near-interface Mg_Ga in an a-SiO2/a-InGaZnO4 stack, in the amorphous InGaZnO4, 2.7 Å away from interface 1 by r²SCAN (remark: one site in one model; the glass itself may hold the carrier; involves a charge at which the stack's own anions bond to each other; the same calculation in HSE06 missed its lab check) → (+1/-1) charge transition level above the a-InGaZnO4 VBM 0.29 eV